Simulation summary

C4H4O2 [P-1]
functional: r2SCAN+rVV10
elastic constant (C24): 1.3 GPa
elastic constant (C25): 3.6 GPa
elastic constant (C26): 5.5 GPa
elastic constant (C34): 0.8 GPa
elastic constant (C35): -1.6 GPa
elastic constant (C36): 2.2 GPa

HfPoSe4 [P2/m]
functional: r2SCAN shifted to the HSE06 gap + spin-orbit coupling
refractive index at 589 nm (nearly perpendicular to the bc plane): 3.49
refractive index at 589 nm (along b): 4.60
refractive index at 589 nm (at 3° from c): 5.08